{"compound": "antifluorite Rh2As", "system": "antimony substituting for arsenic, substitution level 1/8", "method": "r²SCAN+rVV10", "remark": "doubtful: it includes the strain energy of another functional's geometry", "energy of substitution [eV]": 0.65}
{"compound": "Hf2ZrSe6", "space_group": "P-3m1", "system": "Ta substituting for Zr, 1 in 4", "method": "PBE+D3(BJ)", "energy of substitution [eV]": 1.82}
{"compound": "ordered In0.5Ga0.5S0.25Se0.75", "space_group": "P3m1, No. 156", "system": "germanium substituting for gallium (site 2 of 2), substitution level 1/8", "method": "LDA", "remark": "doubtful: it includes the strain energy of another functional's geometry", "energy of substitution [eV]": 1.43}
{"compound": "BiVS4", "space_group": "P-6m2", "system": "Cd substituting for Bi, 1 in 4", "method": "LDA", "remark": "doubtful: it includes the strain energy of another functional's geometry", "energy of substitution [eV]": -0.45}
{"compound": "PbFe2SnO6", "space_group": "R3, No. 146", "system": "bismuth substituting for lead, substitution level 1/4", "method": "PBEsol", "remark": "doubtful", "energy of substitution [eV]": -0.09}
{"compound": "CrB-type ThIr", "system": "cadmium substituting for iridium, substitution level 1/12", "method": "r2SCAN", "energy of substitution [eV]": 2.10}
{"compound": "tetraindium tritelluride", "space_group": "R-3m, No. 166", "system": "arsenic substituting for indium (next to 6 Te), substitution level 1/16", "method": "PET-MAD-S 1.6 (machine-learned potential)", "energy of substitution [eV]": 1.10}
{"compound": "CsAl3", "space_group": "F222", "system": "Cd substituting for Al (4-fold site), 1 in 18", "method": "r2SCAN", "energy of substitution [eV]": 0.10}
{"compound": "ordered Sn0.75Ge0.25O2", "space_group": "Immm, No. 71", "system": "indium substituting for tin (site 2 of 2), substitution level 1/6", "method": "LDA", "remark": "doubtful: it includes the strain energy of another functional's geometry", "energy of substitution [eV]": 2.00}
{"compound": "wurtzite aluminium arsenide", "space_group": "P63mc, No. 186", "system": "germanium substituting for aluminum, substitution level 1/18", "method": "PBE", "remark": "doubtful", "energy of substitution [eV]": 1.60}
{"compound": "diamond cubic elemental silicon", "space_group": "Fd-3m, No. 227", "system": "substitutional phosphorus dopant, substitution level 1/32", "method": "SCAN", "remark": "doubtful: it includes the strain energy of another functional's geometry", "energy of substitution [eV]": 0.26}
{"compound": "ordered PtNiSi0.5Ge1.5", "space_group": "Pm, No. 6", "system": "lead substituting for platinum (next to 5 Ge, 4 Ni and 1 Si), substitution level 1/8", "method": "PBEsol", "energy of substitution [eV]": 4.27}